magnesium oxide (MgO), Pt_Mg, charge +1, spin 1/2, about D4h symmetry, nucleus: Mg with 6 O at 2.07 to 2.18 Å, 4.24 Å from the atom with the most spin, mean of 4 alike | DD-PBE0 on HSE06 geometries | e²qQ/h for ²⁵Mg: 4.43 MHz | net unpaired spin inside the atomic Voronoi polyhedron: 0.001 electrons